{"formula": "organosilicate glass (SiCOH) with CH3/Si = 2/3 (Si₂₇C₁₈O₄₅H₅₄ model)", "case": "reaction Si-O + NH3 → Si-NH2 + H-O of one molecule with one Si-O bond, at one 1.64 Å bond picked for a low transition state, with the attacked Si bonded to 3 O and 1 C, and the leaving O to 2 Si at an angle of 130° to the bond", "xc": "transition-state theory on r2SCAN+rVV10", "remark": "not checked against measurements; the glass is a bond-switching model; no tunnelling or back reaction", "log10 of the prefactor in s⁻¹ (including the zero-point term, 900 °C)": 11.5}
{"formula": "freestanding HfO₂ membrane with (011) faces and 8 cation layers, derived from the polar oIII polymorph (Pca2_1)", "case": "polar axis c, with 1 × (O replaced by 2 F) on each face per 37 Å² cell", "xc": "r2SCAN on r2SCAN+rVV10 geometries", "remark": "not checked against measurements", "energy of the crystal that it was cut from relative to the bulk monoclinic (P21/c) phase [meV per cation]": 61.7}
{"formula": "wurtzite AlN alloyed with In and Gd at 16.7% and 16.7% of the cation sites, respectively", "case": "stress-free, one quasi-random Al32In8Gd8N48 cell", "xc": "r2SCAN+rVV10", "remark": "this method missed its lab check", "optical permittivity perpendicular to c": 5.24, "optical permittivity along c": 5.38}
{"formula": "the gas-phase dissociative electron attachment e⁻ + InMe2(OMe) → InMe2⁻ + OCH3", "xc": "B2GP-PLYP-D3(BJ)//ωB97X-D3(BJ)", "remark": "not checked against measurements", "thermochemical threshold energy at 0 K [eV]": 2.16}
{"formula": "amorphous InGaZnO₄", "case": "O atom (bonded to 1 In and 2 Ga at 1.85 to 2.10 Å) (the lower in coupling of 2 such), defect-free, quenched sample 2", "xc": "r²SCAN", "remark": "such values missed their lab check; a learned potential made the glass", "quadrupole coupling C_Q of ¹⁷O [MHz]": 5.12, "field-gradient asymmetry η": 0.40}
{"formula": "Mo(110) (clean surface)", "case": "reaction GaCl3 → Ga* + Cl* + Cl* + Cl* (in which further bonds part too), 1.12 nm² cell", "xc": "rev-vdW-DF2//r2SCAN+rVV10", "remark": "not checked against measurements; other bonds change too", "reaction energy (from the separated reactants to the adsorbed products, with the surface annealed) [eV]": -5.10}
{"formula": "zincblende SiGe", "case": "substitutional rhodium impurity at the silicon site (Rh_Si), an ordered alloy, net spin 1 μB at charge 0 and 0 μB at charge -1", "xc": "DD-r2SCAN", "remark": "the same atoms are lower as another defect; such values missed their lab check", "vertical emission energy if radiative (electron capture at charge 0) [eV]": 0.12, "vertical photoionization energy (electron release from charge -1) [eV]": 0.48, "vertical emission energy if radiative (hole capture at charge -1) [eV]": 0.62, "vertical photoionization energy (hole release from charge 0) [eV]": 0.98}
{"formula": "gas-phase reaction Ag(mmp) → Ag + mmp", "case": "mmp: 1-methoxy-2-methyl-2-propoxo", "xc": "a collision-limit estimate on CCSD(T)//PBE0-D3(BJ)", "remark": "not checked against measurements", "log10 of an upper bound on the high-pressure rate constant in s⁻¹ (200 °C)": -7.6, "log10 of an upper bound on the high-pressure rate constant in s⁻¹ (300 °C)": -3.3, "log10 of an upper bound on the high-pressure rate constant in s⁻¹ (400 °C)": -0.4}